First-principles data

1. BiAuF6 [Fm-3m]: HSE theoretical E_gap 0.0 eV
2. GeHfO3 [P4mm]: GGA-PBEsol theoretical E_gap 1.4 eV
3. Mg2BiSbN4 [Pmn21]: DD-RSH-CAM theoretical E_gap 1.7 eV
4. Rb3VTe4 [I-43m], on the lattice of K3VTe4: evGW@r2SCAN theoretical E_gap 2.7 eV
5. MnPtNi2N [P4/mmm], spins parallel: WC theoretical E_gap 0.0 eV
6. Cu4Si [I4/m], -1% uniaxial strain along [110]: GGA-PBEsol theoretical E_gap 0.0 eV
7. Ba2Cd4Si3GeO14 [Pm]: HSE theoretical E_gap 4.1 eV
8. Ba2CuAgSb2 [P-6m2], +1% uniaxial strain along [11-20]: B3PW91 theoretical E_gap 0.8 eV